Simulation summary

Calculations on rhombohedral BiAlO3 [R3c, #161] (gap: HSE06, wavelength: 589, thickness: 500) with r²SCAN with spin-orbit coupling, by independent particles and with the shift to HSE06's gap, where absorption reaches 1 per μm yield a photon energy at which the absorption coefficient reaches 1 μm⁻¹ with spin-orbit coupling of 3.64 eV.